First-principles data

1. V2PaCsO7 (space group P4/mmm, no. 123): r²SCAN shifted to the HSE06 gap refractive index at 589 nm (across c) 2.44, refractive index at 589 nm (along c) 2.47